Computed values

PET-OMat-S (machine-learned potential) run on (001)-oriented sodium sulfide surface (Pnma), film thickness 8.3 Å finished: surface energy = 0.35 J m-2
PBE+D3(BJ) run on chromium silicon telluride (R-3), isolated sheet, 2-layer-thick film finished: electron effective mass = 0.61 m₀
HSE06 run on (001)-oriented orthorhombic indium monosulfide surface, film thickness 3.9 Å finished: CBM depth below vacuum = 3.73 eV
LDA run on GaAl5As6 (Cm), neutral H interstitial, 36-atom cell, from the pure elements (remark: doubtful: it includes the strain energy of another functional's geometry) finished: E_form = 1.40 eV